Simulation summary

crystal & symmetry & experimental value & functional & result \\
\hline
RbAuH$_4$ & C2/c & - & r²SCAN shifted to the HSE06 gap & long-wavelength refractive index 1.77; ion-clamped dielectric constant 3.12; refractive index at a wavelength of 589 nm 1.81; long-wavelength birefringence 0.098; birefringence Δn at 589 nm 0.105; Abbe value 23 \\
CaMgCdCl$_6$ & P$\bar{3}$1c & - & r²SCAN+rVV10 shifted to the HSE06 gap & long-wavelength refractive index 1.75; ion-clamped dielectric constant 3.07; refractive index at a wavelength of 589 nm 1.78; long-wavelength birefringence 0.016; birefringence Δn at 589 nm 0.017; Abbe value 44 \\
ordered Sr$_2$MgW$_{0.6}$Mo$_{0.4}$O$_6$ & I4/m & - & r²SCAN shifted to the HSE06 gap & long-wavelength refractive index 2.09; ion-clamped dielectric constant 4.38; refractive index at a wavelength of 589 nm 2.16; long-wavelength birefringence 0.006; birefringence Δn at 589 nm 0.006; Abbe value 20 \\
PbCdIn2Br6 & P4mm & - & r²SCAN shifted to the HSE06 gap + spin-orbit coupling & long-wavelength refractive index 2.13; ion-clamped dielectric constant 4.54; refractive index at a wavelength of 589 nm 2.28; long-wavelength birefringence 0.008; birefringence Δn at 589 nm 0.047; Abbe value 8.7 \\
Ca2Mn2O7 & P-1 & - & r²SCAN+U shifted to the HSE06 gap & long-wavelength refractive index 2.11; ion-clamped dielectric constant 4.45; refractive index at a wavelength of 589 nm 2.20; long-wavelength birefringence 0.055; birefringence Δn at 589 nm 0.068; Abbe value 15 \\
C$_{18}$H$_{28}$Br$_2$O$_2$ & P$\bar{1}$ & - & r²SCAN+rVV10 shifted to the HSE06 gap & long-wavelength refractive index 1.69; ion-clamped dielectric constant 2.86; refractive index at a wavelength of 589 nm 1.72; long-wavelength birefringence 0.227; birefringence Δn at 589 nm 0.261; Abbe value 29 \\
neptunium pentafluoride (NpF$_5$) & C2/c & - & r²SCAN+rVV10 shifted to the HSE06 gap & long-wavelength refractive index 1.61; ion-clamped dielectric constant 2.58; refractive index at a wavelength of 589 nm 1.62; long-wavelength birefringence 0.133; birefringence Δn at 589 nm 0.136; Abbe value 45 \\
Cu$_4$ZnFeGe$_2$S$_8$ & Amm2 & - & r²SCAN shifted to the HSE06 gap & long-wavelength refractive index 2.80; ion-clamped dielectric constant 7.82; refractive index at a wavelength of 589 nm 3.51; long-wavelength birefringence 0.101; birefringence Δn at 589 nm 0.216; photon energy at which the direct absorption coefficient reaches 1 μm⁻¹ 1.89 eV \\
MgCO3 & P321 & MgCO3 (magnesite, R-3c): size of the birefringence = 0.202 (single crystal, at 589 nm); MgCO3 (trigonal): refractive index = 1.7 (at 589 nm, higher of two listed values) & r²SCAN shifted to the HSE06 gap & long-wavelength refractive index 1.64; ion-clamped dielectric constant 2.67; refractive index at a wavelength of 589 nm 1.65; long-wavelength birefringence 0.188; birefringence Δn at 589 nm 0.197; Abbe value 71 \\
CrTi$_3$Sn$_2$(PO$_4$)$_6$ & R3 & - & r²SCAN+U shifted to the HSE06 gap & long-wavelength refractive index 1.96; ion-clamped dielectric constant 3.86; refractive index at a wavelength of 589 nm 1.86; long-wavelength birefringence 0.305; birefringence Δn at 589 nm 0.119; photon energy at which the direct absorption coefficient reaches 1 μm⁻¹ 1.24 eV \\
(H$_3$O)FeMo$_2$O$_8$·2H$_2$O & P1 & - & r²SCAN+U+rVV10 shifted to the HSE06 gap & long-wavelength refractive index 1.91; ion-clamped dielectric constant 3.63; refractive index at a wavelength of 589 nm 1.96; long-wavelength birefringence 0.101; birefringence Δn at 589 nm 0.117; Abbe value 25 \\
MnGa2TeSe3 & P1 & - & r²SCAN+rVV10 shifted to the HSE06 gap & long-wavelength refractive index 2.65; ion-clamped dielectric constant 7.00; refractive index at a wavelength of 589 nm 2.91; long-wavelength birefringence 0.032; birefringence Δn at 589 nm 0.055; photon energy at which the direct absorption coefficient reaches 1 μm⁻¹ 2.57 eV \\
KV$_2$IO$_8$ & C2/m & - & r²SCAN shifted to the HSE06 gap & long-wavelength refractive index 2.15; ion-clamped dielectric constant 4.64; refractive index at a wavelength of 589 nm 2.32; long-wavelength birefringence 0.118; birefringence Δn at 589 nm 0.216; photon energy at which the direct absorption coefficient reaches 1 μm⁻¹ 2.96 eV \\
Na2Li2PtO4 & C2/m & - & r²SCAN shifted to the HSE06 gap & long-wavelength refractive index 2.01; ion-clamped dielectric constant 4.03; refractive index at a wavelength of 589 nm 2.08; long-wavelength birefringence 0.187; birefringence Δn at 589 nm 0.211; Abbe value 20 \\
rutile NiF2 & P42/mnm & refractive index = 1.56 & r²SCAN+U shifted to the HSE06 gap & long-wavelength refractive index 1.55; ion-clamped dielectric constant 2.41; refractive index at a wavelength of 589 nm 1.57; long-wavelength birefringence 0.027; birefringence Δn at 589 nm 0.027; Abbe value 66 \\
BaSnF6 & R-3, rhombohedral & - & r²SCAN shifted to the HSE06 gap & long-wavelength refractive index 1.51; ion-clamped dielectric constant 2.28; refractive index at a wavelength of 589 nm 1.52; long-wavelength birefringence 0.024; birefringence Δn at 589 nm 0.025; Abbe value 92 \\
ErBe$_3$P$_3$ & R$\bar{3}$ & - & r²SCAN shifted to the HSE06 gap & long-wavelength refractive index 3.24; ion-clamped dielectric constant 10.5; refractive index at a wavelength of 589 nm 3.99; long-wavelength birefringence 0.305; birefringence Δn at 589 nm 0.667; photon energy at which the direct absorption coefficient reaches 1 μm⁻¹ 1.82 eV \\
TiNiSi & F-43m & - & r²SCAN shifted to the HSE06 gap & long-wavelength refractive index 4.30; ion-clamped dielectric constant 18.5; refractive index at a wavelength of 589 nm 6.09; photon energy at which the direct absorption coefficient reaches 1 μm⁻¹ 1.81 eV; computed absorption onset energy minus bandgap 0.78 eV; photon energy at which the direct absorption coefficient reaches 10 μm⁻¹ 1.92 eV \\
rock-salt cesium bromide & Fm$\bar{3}$m & CsBr (Pm-3m): refractive index = 1.6984, electronic permittivity = 2.78 & r²SCAN+rVV10 shifted to the HSE06 gap & long-wavelength refractive index 1.62; ion-clamped dielectric constant 2.62; refractive index at a wavelength of 589 nm 1.64; Abbe value 38; photon energy at which the direct absorption coefficient reaches 1 μm⁻¹ 5.58 eV; computed absorption onset energy minus bandgap 0.01 eV \\
CuCdSnO4 & Imma & - & r²SCAN shifted to the HSE06 gap & long-wavelength refractive index 2.02; ion-clamped dielectric constant 4.09; refractive index at a wavelength of 589 nm 2.10; long-wavelength birefringence 0.085; birefringence Δn at 589 nm 0.106; photon energy at which the direct absorption coefficient reaches 1 μm⁻¹ 3.11 eV \\
YVS$_3$ & Pnma & - & r²SCAN shifted to the HSE06 gap & long-wavelength refractive index 3.35; ion-clamped dielectric constant 11.2; refractive index at a wavelength of 589 nm 2.36; long-wavelength birefringence 0.261; birefringence Δn at 589 nm 0.279; photon energy at which the direct absorption coefficient reaches 1 μm⁻¹ 1.11 eV \\
Zn$_2$GaPN$_4$ & I$\bar{4}$ & - & r²SCAN shifted to the HSE06 gap & long-wavelength refractive index 2.17; ion-clamped dielectric constant 4.70; refractive index at a wavelength of 589 nm 2.21; long-wavelength birefringence 0.007; birefringence Δn at 589 nm 0.008; Abbe value 36 \\
NaTlSrCl$_6$ & P$\bar{3}$1c & - & r²SCAN+rVV10 shifted to the HSE06 gap & long-wavelength refractive index 1.78; ion-clamped dielectric constant 3.18; refractive index at a wavelength of 589 nm 1.83; long-wavelength birefringence 0.014; birefringence Δn at 589 nm 0.011; Abbe value 21 \\
K5LiAs2 & P63/mmc & - & r²SCAN+rVV10 shifted to the HSE06 gap & long-wavelength refractive index 2.45; ion-clamped dielectric constant 5.98; refractive index at a wavelength of 589 nm 2.85; long-wavelength birefringence 0.148; birefringence Δn at 589 nm 0.383; photon energy at which the direct absorption coefficient reaches 1 μm⁻¹ 1.19 eV \\